## uncovered Cu(111) compared with a SiOCH surrogate, methylated amorphous SiO₂ carrying 2.8 Si-bound CH₃ and 1.4 OH per nm², initial uptake of bis(ethylcyclopentadienyl)ruthenium after the inhibitor hexafluoroacetylacetone (enol) (100 Pa; a full layer wherever it stays), precursor pressure of 10 Pa
transition-state theory on r²SCAN+rVV10 (no better than guessing on published processes) results
remark: this method missed its lab check on sticking probabilities; first steps on ideal surfaces, not a film's selectivity; one patch of a glass that a learned potential made; the limits are for a further step that takes 1 s or no time; the slab may have a lower form; this approach missed its lab check on selectivity; uptake on Cu(111) may be too high; uptake on SiOCH may be too high
lower limit of log10 of the uptake-rate ratio Cu(111)/SiOCH at 150 °C: 6.0
upper limit of the common logarithm of the uptake rate on Cu(111) divided by that on SiOCH, 150 °C: 9.9